Calculated properties

Cs<sub>4</sub>Ge<sub>3</sub>Br<sub>10</sub> (space group I4/mmm, tetragonal)
functional: r2SCAN+rVV10
average Bader volume per Cs atom: 39.2 Å³
average Bader volume per Ge atom: 16.8 Å³
average Bader volume per Br atom: 37.8 Å³

CaY<sub>2</sub>Au<sub>3</sub>In<sub>3</sub> (space group Amm2, orthorhombic)
functional: DFT (r2SCAN)
yttrium 4d occupation number per atom: 2.1
Y 4d-band center vs. E<sub>F</sub> (occupied states): -2.44 eV
gold 5d occupation number per atom: 9.6
Au 5d-band center vs. E<sub>F</sub> (occupied states): -5.08 eV
indium 5s occupation number per atom: 1.3
In 5s-band center vs. E<sub>F</sub> (occupied states): -5.77 eV

PdPtGa<sub>2</sub> (space group P2<sub>1</sub>, monoclinic)
functional: DFT (r2SCAN)
C<sub>44</sub>: 61.8 GPa
C<sub>55</sub>: 61.3 GPa
C<sub>66</sub>: 62.0 GPa
C<sub>15</sub>: 5.4 GPa
C<sub>25</sub>: 0.2 GPa
C<sub>35</sub>: 0.6 GPa

Y4Pt (space group I4/m)
functional: DFT (r2SCAN)
average Bader charge of Y: 0.70 e
average Bader charge of Pt: -2.82 e

La<sub>3</sub>ScIr<sub>8</sub> (space group R3m, rhombohedral)
functional: DFT (r2SCAN)
d<sub>NN</sub>(Ir–Ir): 2.64 angstrom
d<sub>NN</sub>(Sc–Ir): 3.07 angstrom
d<sub>NN</sub>(La–Ir): 3.09 angstrom

BaAgPuO<sub>5</sub> (space group C2/c, monoclinic)
functional: DFT (r2SCAN)
conduction-band density-of-states effective mass: 6.8 m_e
effective conduction band density of states (300 K): 4.4e+20 cm^-3
energy separation to the next conduction band of the same spin: 0.05 eV
effective mass of holes: 4.1 m_e
hole density-of-states effective mass: 6.7 m_e
hole effective density of states (Nv) at room temperature: 4.3e+20 cm^-3

VTcSe<sub>4</sub> (space group Cm, monoclinic)
functional: r2SCAN+rVV10
ε<sub>1</sub> at 633 nm: 12
dielectric loss factor ε″ at 633 nm wavelength: 8.3

RbIn<sub>2</sub>NpCl<sub>6</sub> (space group R3, rhombohedral)
functional: r2SCAN+rVV10
calculated E<sub>g</sub> (direct): 1.93 eV
calculated fundamental gap including spin–orbit effects: 1.84 eV